DFT results

| Compound | Space group | Case | Method | Remark | Result |
|---|---|---|---|---|---|
| α-CaAlF5 | C2/c | Mg on Al's site | HSE06 | further charges may be stable | (0/-) charge transition level above the VBM 1.54 eV; (0/-) charge transition level below the CBM 8.09 eV |
| InSiSe3 | P-31m | H_i | r2SCAN+rVV10 with HSE06 band edges | - | (+/-) charge transition level above the VBM 1.36 eV; (+/-) charge transition level below the CBM 0.27 eV |